Within r²SCAN+rVV10, F-43m ZnS(111)A on P-3m1 ZrSe2(0001) is found to have a work of separation of 0.411 J/m², a shortest distance across of 2.80 Å and an interface dipole of 0.156 eV.

the Ba₂ZrS₄(001) [I4/mmm]/ZrS₃(001) [P2₁/m] interface was studied in r²SCAN+rVV10 with HSE06 band edges, where its valence offset (film less substrate) equals 1.39 eV and its conduction offset (film less substrate) equals 0.788 eV.

Co(0001) on SiO₂(001) (α-cristobalite structure) was studied in r²SCAN+rVV10, where its spacing equals 1.55 Å.

a film of TiW(100) [Fd3̄m] [bcc (100)] on Lu₂SiO₅(101̄) [C2/c] was studied in r²SCAN+rVV10 with HSE06 band edges (remark: this method failed a lab check: a barrier's change between two metals on one substrate), where its electron barrier equals 1.68 eV and its hole barrier equals 4.84 eV.

Within a dielectric-dependent hybrid + SOC, KNbO₃/BaₓPb₁₋ₓZrO₃ (x = 0.5), coherently strained to (001)-oriented Sr₀.₅Pb₀.₅Hf₀.₅Sn₀.₅O₃ is found to have a hole barrier from the first layer into the second of -0.383 eV, a calculated first layer's gap of 2.74 eV and a calculated second layer's gap of 4.17 eV.

the LaAlO₃(101̄4) [R3̄c]/PbTi₃O₇(100) [P2₁/m] interface was studied in r²SCAN+rVV10 with HSE06 band edges, where its valence offset (film less substrate) equals -0.709 eV and its conduction offset (film less substrate) equals 1.25 eV.

Within r²SCAN+rVV10, Pm-3n W(100) on Fm-3m Cu(100) is found to have a work of separation of 4.77 J/m², a shortest distance across of 2.48 Å and a contact potential of 0.552 eV.

MgNb₂O₄ in Pnnm was studied in PBEsol, where its net magnetic moment equals 0.00 μB/atom.

Within r²SCAN+rVV10, a film of HfC(100) [Fm3̄m] on ZrC(100) [Fm3̄m] is found to have a work of separation of 4.18 J/m², a shortest distance across of 2.32 Å and a contact potential of 0.164 eV.

a film of Ti₅Al₂C₃(0001) [R3̄m] on PbS(111) [Fm3̄m] was studied in r²SCAN+rVV10 (remark: this method failed a lab check: work of separation), where its work of separation equals 3.47 J/m².

PbGe₂O₆ in P3̄1m was studied in r2SCAN, where its volume equals 10.8 Å³/atom.

a film of Y₃Ge₄(001) [Cmcm] on ZrNi₃(101̄0) [P6₃/mmc] was studied in r²SCAN+rVV10, where its work of separation equals 3.13 J/m², its shortest distance across equals 2.30 Å and its contact potential equals -0.590 eV.

a film of AlGaN₂(100) [Pmc2₁] [wurtzite (11-20)] on ZnSnF₆(011̄2) [R3̄] was studied in r²SCAN+rVV10, where its work of separation equals 2.29 J/m², its shortest distance across equals 1.76 Å and its interface dipole equals -2.72 eV.

a film of Mo(100) [Im3̄m] on HfSiO₄(110) [I4₁/amd], fit 3 was studied in r²SCAN+rVV10 with HSE06 band edges (remark: this method failed a lab check: a barrier's change between two metals on one substrate), where its electron barrier equals 2.25 eV and its hole barrier equals 5.04 eV.

Within r²SCAN+rVV10, a film of NaF(100) [Fm3̄m] on CdSe(110) [F4̄3m], fit 3 is found to have a work of separation of 0.212 J/m², a shortest distance across of 2.38 Å and an interface dipole of -1.67 eV.

Within r²SCAN+rVV10, a film of Cu(110) [Fm3̄m] on PbF₄(001) [I4/mmm], fit 2 is found to have a shortest distance across of 2.00 Å and an interface dipole of -3.80 eV.

Within PBEsol, TiW₂C in P4/nmm is found to have a shear modulus of 127 GPa and a Young's modulus of 331 GPa.

Measurements on the interface of ZnSe with CuInSe2 find a conduction band offset of 0.84 eV (ZnSe's edge is the higher, from XPS valence offset and band gaps). Measurements on the interface of ZnSe with CuInSe2 (chalcopyrite) find a valence band offset of 0.7 eV (in size, XPS). the ZnSe(110) [F4̄3m]/CuInSe₂(110) [I4̄2d] interface was studied in r²SCAN+rVV10 with HSE06 band edges, where its valence offset (film less substrate) equals -0.634 eV and its conduction offset (film less substrate) equals 0.966 eV.

Within r²SCAN+rVV10, a film of LiF(100) [Fm3̄m] on LiNbO₂(0001) [P6₃/mmc] is found to have a work of separation of 0.706 J/m², a shortest distance across of 1.81 Å and an interface dipole of 0.747 eV.

Within r²SCAN+rVV10, a film of CaTiO₃(100) [Pnma] on Ga₂AsP(112) [P4̄m2] [zincblende (110)], fit 3 is found to have a work of separation of 1.29 J/m², a shortest distance across of 1.97 Å and an interface dipole of -1.35 eV.

Within r2SCAN, Sc₃MgO in Pm3̄m is found to have a net magnetic moment of 0.00 μB/atom.

Within r²SCAN+rVV10 with HSE06 band edges, a film of Sc₅Si₃(101̄0) [P6₃/mcm] on KTaO₃(110) [Pm3̄m] (remark: this method failed a lab check: a barrier's change between two metals on one substrate) is found to have an electron barrier of -0.198 eV and a hole barrier of 3.63 eV.

P-4m2 AlGaAs2(100) [zincblende (110)] on P4mm BaTiO3(110) was studied in r²SCAN+rVV10 with HSE06 band edges, where its valence offset (film less substrate) equals 3.27 eV and its conduction offset (film less substrate) equals 1.74 eV.

LaRuSi in P4/nmm was studied in r2SCAN, where its formation energy equals -0.85 eV/atom.